First-principles data

Crystal, Space group, Method, Result
La8ZnBi5, I-4, r2SCAN+rVV10, single-crystal elastic constant C11 88.8 GPa; single-crystal elastic constant C12 31.5 GPa; single-crystal elastic constant C13 22.4 GPa; single-crystal elastic constant C33 80.3 GPa; single-crystal elastic constant C44 18.2 GPa; single-crystal elastic constant C66 20.2 GPa
Bi6MgO4(AsO4)4, P-1, r2SCAN, single-crystal elastic constant C45 11.8 GPa; single-crystal elastic constant C46 1.5 GPa; single-crystal elastic constant C56 8.2 GPa